Computed values

[optB88-vdW] MgP2O6 (space group C2/m), on the lattice of MgAs2O6: calculated band gap = 4.16 eV
[DFT-LDA] rhombohedral LiSbSe2 (space group R-3m): hole mass (harmonic mean over directions) = 0.667 m_e
[GGA-PBEsol] SnGeSi (space group Cm) (remark: doubtful: it relaxed to a cell whose proportions differ from the given one's by over 8%): volume = 25.3 Å³/atom
[r²SCAN] cubic KBaYWO6 (space group F-43m): density = 6.226 g/cm³, mean distance to the nearest neighbour = 2.168 Å, lattice constant a = 8.347 Å, mean distance from the Y site to its 6 nearest neighbours = 2.242 Å
[GGA-PBEsol] rhombohedral CuSiAsSe (space group R3m) (remark: without LO-TO splitting): highest zone-center phonon frequency = 437 cm-1
[sX-LDA] monoclinic MgZn2Se2Te (space group Cm): calculated band gap = 2.16 eV
[OFR2] orthorhombic Mn5Si (space group Cmmm), under 8 GPa pressure: net magnetic moment = 0.49 μB/atom
[r²SCAN] monoclinic PbN3Cl (space group P21/m), ε_[001] = +1.6%, uniaxial: lowest optical phonon at the zone centre (negative if imaginary) = 27.37 cm⁻¹, mean electronic relative permittivity = 4.845, long-wavelength refractive index (mean over directions) = 2.201
[GGA-PBEsol] tetragonal TaPd2In (space group P4/mmm): elastic constant C13 = 149.2 GPa, elastic constant C33 = 220.2 GPa, elastic constant C44 = 83.86 GPa, Drude plasma energy (mean over directions) = 6.029 eV, Drude plasma energy (in the basal plane) = 6.167 eV, Drude plasma energy (along c) = 5.745 eV
[HISS] FrOsF6 (space group R-3): shear modulus (Hill average) = 4.94 GPa, Young's modulus (Hill average) = 11.63 GPa, elastic constant C11 = 13.50 GPa, elastic constant C12 = 0.37 GPa, elastic constant C13 = 1.93 GPa, elastic constant C33 = 19.88 GPa
[HSE06+BSE] tetragonal ScInN2 (space group P-4m2): refractive index at 589 nm with excitons = 2.808
[AM05] Al3GaC2O2 (space group Fmm2), -0.8% uniaxial strain along [010] (remark: doubtful): mean electronic relative permittivity = 5.729, long-wavelength refractive index (mean over directions) = 2.393